r2SCAN meta-GGA gives diffusion of the pair of substitutional Sn and a vacancy on Si sites along the (113) twin boundary in C54 TiSi2 (with a the shortest axis and c the longest) (remark: not checked against measurements) an energy of the defect at the boundary minus that of the same defect in bulk TiSi₂ of -2.71 eV. r2SCAN meta-GGA gives diffusion of the pair of substitutional S and a vacancy on Si sites along the coherent interface of C54 TiSi2(001) with O-terminated α-quartz SiO2(0001) (matched at 1:1 surface cells, rotated by 0.1°, SiO2 strained by -2.9% and -3.4%, with a the shortest axis and c the longest) (remark: this method missed its lab check; an idealized interface) an energy of the defect at the boundary minus that of the same defect in bulk TiSi₂ of -2.81 eV. r2SCAN meta-GGA gives diffusion of the interstitial O along the coincidence interface of C54 TiSi2(001) with N-terminated wurtzite AlN(000-1) (4:9 surface cell match, 0.1° rotation, AlN strained by 2.5% and 1.9%, a < b < c setting) (remark: this method missed its lab check; an idealized interface) an energy of the defect at the boundary minus that of the same defect in bulk TiSi₂ of -2.88 eV.